Within AMSET without the carriers' screening of phonons (r²SCAN's bands fitted to HSE06's, with spin-orbit coupling), Cu₂InGaSeS₃ (P1) is found to have a p-type carrier mobility at 600 K computed with AMSET of 20 cm2/V·s, an AMSET-calculated p-type power factor maximized over carrier concentration at 600 K of 28.1 μW/(cm K²), a S (AMSET, p = 10¹⁹ cm⁻³, T = 600 K) of 479 uV/K, a ZT_max (p-type, T = 600 K, κ_ph assumed) of 0.94, a second-best-axis μ_p at 600 K computed with AMSET of 18 cm2/V·s and a polar optical phonon scattering rate of holes in the pure crystal at 600 K of 96.2 per ps.
RbInTe₂ (I4/mcm) was studied in AMSET without the carriers' screening of phonons (r²SCAN's bands fitted to HSE06's, with spin-orbit coupling), where its p-type carrier mobility at 600 K computed with AMSET equals 6 cm2/V·s, its AMSET-calculated p-type power factor maximized over carrier concentration at 600 K equals 7.6 μW/(cm K²), its S (AMSET, p = 10¹⁹ cm⁻³, T = 600 K) equals 435 uV/K, its ZT_max (p-type, T = 600 K, κ_ph assumed) equals 0.33, its second-best-axis μ_p at 600 K computed with AMSET equals 6 cm2/V·s and its polar optical phonon scattering rate of holes in the pure crystal at 600 K equals 275.9 per ps.
Within AMSET without the carriers' screening of phonons (r²SCAN's bands fitted to HSE06's, without spin-orbit coupling), MgZnSi2As4 (I-4) (temperature: 600, bands: hse06, carriers: holes, doping: 19) is found to have a p-type carrier mobility at 600 K computed with AMSET of 72 cm2/V·s, a second-best-axis μ_p at 600 K computed with AMSET of 65 cm2/V·s, a relative contribution of polar optical phonons to hole scattering in the pure crystal at 600 K of 90 %, a polar optical phonon scattering rate of holes in the pure crystal at 600 K of 44.0 per ps, a hole mobility at p = 10¹⁹ cm⁻³ and 600 K (AMSET) of 46 cm2/V·s and an AMSET electrical conductivity at 600 K for a hole concentration of 10¹⁹ cm⁻³ of 74 S/cm.
stannite Cu₂ZnSiTe₄ (I4̄2m) was studied in AMSET without the carriers' screening of phonons (r²SCAN's bands fitted to HSE06's, with spin-orbit coupling), where its p-type carrier mobility at 600 K computed with AMSET equals 131 cm2/V·s, its AMSET-calculated p-type power factor maximized over carrier concentration at 600 K equals 31.0 μW/(cm K²), its S (AMSET, p = 10¹⁹ cm⁻³, T = 600 K) equals 344 uV/K, its ZT_max (p-type, T = 600 K, κ_ph assumed) equals 1.06, its second-best-axis μ_p at 600 K computed with AMSET equals 130 cm2/V·s and its polar optical phonon scattering rate of holes in the pure crystal at 600 K equals 27.1 per ps.
Within AMSET without the carriers' screening of phonons (r²SCAN's bands fitted to HSE06's, with spin-orbit coupling), epsilon-indium sulfide is found to have a p-type carrier mobility at 600 K computed with AMSET of 5 cm2/V·s, an AMSET-calculated p-type power factor maximized over carrier concentration at 600 K of 10.9 μW/(cm K²), a S (AMSET, p = 10¹⁹ cm⁻³, T = 600 K) of 508 uV/K, a ZT_max (p-type, T = 600 K, κ_ph assumed) of 0.49, a second-best-axis μ_p at 600 K computed with AMSET of 5 cm2/V·s and a polar optical phonon scattering rate of holes in the pure crystal at 600 K of 280.0 per ps.
Within AMSET without the carriers' screening of phonons (r²SCAN's bands fitted to HSE06's, with spin-orbit coupling), MgHgSe₂ (Pmn2₁) is found to have a p-type carrier mobility at 600 K computed with AMSET of 8 cm2/V·s, an AMSET-calculated p-type power factor maximized over carrier concentration at 600 K of 4.4 μW/(cm K²), a S (AMSET, p = 10¹⁹ cm⁻³, T = 600 K) of 393 uV/K, a ZT_max (p-type, T = 600 K, κ_ph assumed) of 0.24, a second-best-axis μ_p at 600 K computed with AMSET of 4 cm2/V·s and a polar optical phonon scattering rate of holes in the pure crystal at 600 K of 320.6 per ps.
Cu2CdSiS4 (Pmn21) was studied in AMSET without the carriers' screening of phonons (r²SCAN's bands fitted to HSE06's, with spin-orbit coupling), where its p-type carrier mobility at 600 K computed with AMSET equals 7 cm2/V·s, its AMSET-calculated p-type power factor maximized over carrier concentration at 600 K equals 10.5 μW/(cm K²), its S (AMSET, p = 10¹⁹ cm⁻³, T = 600 K) equals 458 uV/K, its ZT_max (p-type, T = 600 K, κ_ph assumed) equals 0.40, its second-best-axis μ_p at 600 K computed with AMSET equals 5 cm2/V·s and its polar optical phonon scattering rate of holes in the pure crystal at 600 K equals 179.3 per ps.
Within AMSET without the carriers' screening of phonons (r²SCAN's bands fitted to HSE06's, with spin-orbit coupling), Al₂S₃ (aluminum sulfide) (R3̄c) is found to have a p-type carrier mobility at 600 K computed with AMSET of 9 cm2/V·s, an AMSET-calculated p-type power factor maximized over carrier concentration at 600 K of 11.9 μW/(cm K²), a S (AMSET, p = 10¹⁹ cm⁻³, T = 600 K) of 472 uV/K, a ZT_max (p-type, T = 600 K, κ_ph assumed) of 0.51, a second-best-axis μ_p at 600 K computed with AMSET of 9 cm2/V·s and a polar optical phonon scattering rate of holes in the pure crystal at 600 K of 182.5 per ps.
LaPN₂ (C2/c) was studied in AMSET without the carriers' screening of phonons (r²SCAN's bands fitted to HSE06's, with spin-orbit coupling), where its p-type carrier mobility at 600 K computed with AMSET equals 2 cm2/V·s, its AMSET-calculated p-type power factor maximized over carrier concentration at 600 K equals 6.6 μW/(cm K²), its S (AMSET, p = 10¹⁹ cm⁻³, T = 600 K) equals 518 uV/K, its ZT_max (p-type, T = 600 K, κ_ph assumed) equals 0.31, its second-best-axis μ_p at 600 K computed with AMSET equals 3 cm2/V·s and its polar optical phonon scattering rate of holes in the pure crystal at 600 K equals 429.9 per ps.
Within AMSET without the carriers' screening of phonons (r²SCAN's bands fitted to HSE06's, with spin-orbit coupling), Ag2InAlO4 (P-3m1) is found to have a p-type carrier mobility at 600 K computed with AMSET of 3 cm2/V·s, an AMSET-calculated p-type power factor maximized over carrier concentration at 600 K of 16.9 μW/(cm K²), a S (AMSET, p = 10¹⁹ cm⁻³, T = 600 K) of 609 uV/K, a ZT_max (p-type, T = 600 K, κ_ph assumed) of 0.76, a second-best-axis μ_p at 600 K computed with AMSET of 4 cm2/V·s and a polar optical phonon scattering rate of holes in the pure crystal at 600 K of 206.3 per ps.
Within AMSET without the carriers' screening of phonons (r²SCAN's bands fitted to HSE06's, with spin-orbit coupling), Sr₃Al₂P₄ (C2/c) is found to have a p-type carrier mobility at 600 K computed with AMSET of 17 cm2/V·s, an AMSET-calculated p-type power factor maximized over carrier concentration at 600 K of 4.0 μW/(cm K²), a S (AMSET, p = 10¹⁹ cm⁻³, T = 600 K) of 313 uV/K, a ZT_max (p-type, T = 600 K, κ_ph assumed) of 0.21, a second-best-axis μ_p at 600 K computed with AMSET of 9 cm2/V·s and a polar optical phonon scattering rate of holes in the pure crystal at 600 K of 183.9 per ps.
Sn3S4 (C2/m) was studied in AMSET without the carriers' screening of phonons (r²SCAN's bands fitted to HSE06's, with spin-orbit coupling), where its p-type carrier mobility at 600 K computed with AMSET equals 25 cm2/V·s, its AMSET-calculated p-type power factor maximized over carrier concentration at 600 K equals 7.7 μW/(cm K²), its S (AMSET, p = 10¹⁹ cm⁻³, T = 600 K) equals 311 uV/K, its ZT_max (p-type, T = 600 K, κ_ph assumed) equals 0.29, its second-best-axis μ_p at 600 K computed with AMSET equals 16 cm2/V·s and its polar optical phonon scattering rate of holes in the pure crystal at 600 K equals 139.8 per ps.
Within AMSET without the carriers' screening of phonons (r²SCAN's bands fitted to HSE06's, with spin-orbit coupling), Ba₃AlP₃ (Cmce) (temperature: 600, bands: hse06, carriers: holes, doping: 19) is found to have a p-type carrier mobility at 600 K computed with AMSET of 3 cm2/V·s, a second-best-axis μ_p at 600 K computed with AMSET of 4 cm2/V·s, a relative contribution of polar optical phonons to hole scattering in the pure crystal at 600 K of 97 %, a polar optical phonon scattering rate of holes in the pure crystal at 600 K of 364.8 per ps, a hole mobility at p = 10¹⁹ cm⁻³ and 600 K (AMSET) of 3 cm2/V·s and an AMSET electrical conductivity at 600 K for a hole concentration of 10¹⁹ cm⁻³ of 5 S/cm.
HgZn3S4 (Pmn21) was studied in AMSET without the carriers' screening of phonons (r²SCAN's bands fitted to HSE06's, with spin-orbit coupling), where its p-type carrier mobility at 600 K computed with AMSET equals 6 cm2/V·s, its AMSET-calculated p-type power factor maximized over carrier concentration at 600 K equals 9.5 μW/(cm K²), its S (AMSET, p = 10¹⁹ cm⁻³, T = 600 K) equals 453 uV/K, its ZT_max (p-type, T = 600 K, κ_ph assumed) equals 0.38, its second-best-axis μ_p at 600 K computed with AMSET equals 5 cm2/V·s and its polar optical phonon scattering rate of holes in the pure crystal at 600 K equals 281.0 per ps.
LiInTeS (I212121) was studied in AMSET without the carriers' screening of phonons (r²SCAN's bands fitted to HSE06's, with spin-orbit coupling), where its p-type carrier mobility at 600 K computed with AMSET equals 10 cm2/V·s, its AMSET-calculated p-type power factor maximized over carrier concentration at 600 K equals 10.5 μW/(cm K²), its S (AMSET, p = 10¹⁹ cm⁻³, T = 600 K) equals 383 uV/K, its ZT_max (p-type, T = 600 K, κ_ph assumed) equals 0.35, its second-best-axis μ_p at 600 K computed with AMSET equals 12 cm2/V·s and its polar optical phonon scattering rate of holes in the pure crystal at 600 K equals 205.1 per ps.
Within AMSET without the carriers' screening of phonons (r²SCAN's bands fitted to HSE06's, with spin-orbit coupling), Cu₂Al₂Te₃Se (C2) is found to have a p-type carrier mobility at 600 K computed with AMSET of 54 cm2/V·s, an AMSET-calculated p-type power factor maximized over carrier concentration at 600 K of 20.2 μW/(cm K²), a S (AMSET, p = 10¹⁹ cm⁻³, T = 600 K) of 381 uV/K, a ZT_max (p-type, T = 600 K, κ_ph assumed) of 0.73, a second-best-axis μ_p at 600 K computed with AMSET of 49 cm2/V·s and a polar optical phonon scattering rate of holes in the pure crystal at 600 K of 49.4 per ps.